Calculated properties

AuAs2 (C2/c) by r2SCAN -> bulk modulus 70 GPa